Calculated properties

| compound | symmetry | case | functional | remark | result |
|---|---|---|---|---|---|
| monoclinic Mg2SnSiN4 | P2_1 | neutral magnesium monovacancy (site 2 of 2), 32 atoms per supercell | revTPSS | - | net spin moment of the cell 2 μB; largest spin moment on one atom 0.465 μB |
| orthorhombic copper germanate | Pmma | germanium-site sodium, 1/6 substitution | LDA+U | not the ground state; doubtful: the moment doesn't fit the electron count, so bands are partly filled on this k-mesh | net spin moment of the cell 3.645 μB; largest spin moment on one atom 0.702 μB |
| cinnabar-type mercuric telluride | - | mercury-site iron, 1/12 substitution | r²SCAN | - | net spin moment of the cell 4 μB; largest spin moment on one atom 3.446 μB |
| wolframite-type magnesium tungsten oxide | P2/c | oxygen-site bromine (next to 1 W), 1/16 substitution | MS0 | - | net spin moment of the cell 0.999 μB; largest spin moment on one atom 0.704 μB |
| tetragonal AcZn2PN4 | I-42m | neutral phosphorus monovacancy, 32 atoms per supercell | r²SCAN | - | net spin moment of the cell 5 μB; largest spin moment on one atom 0.807 μB |
| K8BC7 | P1 | middle pair | WC | - | net spin moment of the cell 2 μB; largest spin moment on one atom 0.546 μB |
| rhombohedral In4GaAlN6 | R3 | neutral indium monovacancy (site 2 of 2), 24 atoms per supercell | r²SCAN | - | net spin moment of the cell 3 μB; largest spin moment on one atom 0.658 μB |
| rhombohedral K2MgC2O6 | R-3m | magnesium-site silver, 1/4 substitution | WC | doubtful: the moment doesn't fit the electron count, so bands are partly filled on this k-mesh | net spin moment of the cell 0.749 μB; largest spin moment on one atom 0.251 μB |
| hexagonal Ca3InN3 | P6_3/m | neutral calcium monovacancy, 28 atoms per supercell | r2SCAN+D4 | - | net spin moment of the cell 2 μB; largest spin moment on one atom 0.690 μB |
| CdZrF6 | Fm-3m | neutral Zr vacancy, 32-atom cell | r2SCAN+D3(BJ) | - | net spin moment of the cell 4 μB; largest spin moment on one atom 0.474 μB |
| trigonal MnIr3Al2 | P-3m1 | aluminum-site mercury, 1/12 substitution | HSE06 | doubtful | net spin moment of the cell 26.71 μB |
| AlN | F-43m | Mo substituting for Al, 1 in 16 | LDA | doubtful: the moment doesn't fit the electron count, so bands are partly filled on this k-mesh | net spin moment of the cell 2.778 μB; largest spin moment on one atom 1.737 μB |
| tetragonal Tl2SeBr6 | I4/m | neutral selenium-on-bromine antisite defect (site 1 of 2), 36 atoms per supercell | LDA | - | net spin moment of the cell 1 μB; largest spin moment on one atom 0.698 μB |
| triclinic Li2AgMnCl6 | P1 | neutral manganese-on-lithium antisite defect (site 2 of 2), 30 atoms per supercell | r²SCAN | - | net spin moment of the cell 18 μB; largest spin moment on one atom 4.524 μB |
| Sr3CaIrO6 | R-3c | P substituting for O, 1 in 24 | r²SCAN | - | net spin moment of the cell 3 μB; largest spin moment on one atom 0.572 μB |
| Al7P5As2 | R3m | neutral Al interstitial, 56-atom cell | HSE06 | doubtful | net spin moment of the cell 0.500 μB; largest spin moment on one atom 0.091 μB |
| monoclinic GaAl4B3N8 | Cm | neutral nitrogen monovacancy (site 3 of 8), 32 atoms per supercell | SOGGA11 | - | net spin moment of the cell 0.999 μB; largest spin moment on one atom 0.102 μB |
| AlSBr | C2/m | Ge substituting for Al, 1 in 12 | r2SCAN+D3(BJ) | - | net spin moment of the cell 1 μB; largest spin moment on one atom 0.209 μB |
| orthorhombic MgScAlO4 | Imma | neutral fluorine interstitial, 28 atoms per supercell | LDA | - | net spin moment of the cell 1 μB; largest spin moment on one atom 0.299 μB |
| triclinic Cs2AgNbS4 | P-1 | silver-site lead, 1/4 substitution | r2SCAN+rVV10 | - | net spin moment of the cell 1 μB; largest spin moment on one atom 0.244 μB |
| rhombohedral Mn2Cr3AlS8 | R-3m | neutral aluminum-on-manganese antisite defect, 28 atoms per supercell | MS-B86bl | - | net spin moment of the cell 3.926 μB; largest spin moment on one atom 4.284 μB |
| Sr2InNbO6 | P21/c | Zr substituting for Nb, 1 in 4 | PBEsol | - | net spin moment of the cell 0.928 μB; largest spin moment on one atom 0.082 μB |
| KVS2O8 | C2/m | neutral V interstitial, 36-atom cell | r²SCAN | - | net spin moment of the cell 11 μB; largest spin moment on one atom 2.393 μB |
| wolframite-type nickel(II) tungstate | - | tungsten-site scandium, 1/4 substitution | PBEsol | not the ground state | net spin moment of the cell 5 μB; largest spin moment on one atom 1.279 μB |
| rhombohedral Sr3Gd4O9 | R3 | neutral gadolinium monovacancy (site 2 of 4), 32 atoms per supercell | r²SCAN | - | net spin moment of the cell 46 μB; largest spin moment on one atom 6.757 μB |
| CsCl-type cobalt monosilicide | Pm-3m | cobalt-site niobium, 6.25% Nb doping | r²SCAN | doubtful | net spin moment of the cell 11.89 μB; largest spin moment on one atom 0.960 μB |
| Rb2GeCl4Br2 | I4/mmm | neutral Ge vacancy, 36-atom cell | PBEsol+SOC | - | net spin moment of the cell 3.934 μB; largest spin moment on one atom 0.633 μB; largest orbital moment on one atom, in size 0.050 μB |
| ilmenite-type CuVO3 | R-3 | copper-site ruthenium, 1/8 substitution | PBEsol | - | net spin moment of the cell 1 μB; largest spin moment on one atom 0.161 μB |
| trigonal MgBeZn2Te4 | P3m1 | zinc-site antimony (site 1 of 2), 1/8 substitution | PBEsol+SOC | - | net spin moment of the cell 0.990 μB; largest spin moment on one atom 0.202 μB; largest orbital moment on one atom, in size 0.064 μB |
| GaPSe4 | P-42c | Sb substituting for Se, 1 in 32 | LDA | - | net spin moment of the cell 1 μB; largest spin moment on one atom 0.127 μB |
| CsSnGaF6 | P1 | neutral F interstitial, 27-atom cell | PBEsol | - | net spin moment of the cell 1 μB |
| K3NaFeCl6 | R-3c | Sr substituting for K, 1 in 12 | sX-LDA | - | net spin moment of the cell 17 μB; largest spin moment on one atom 3.839 μB |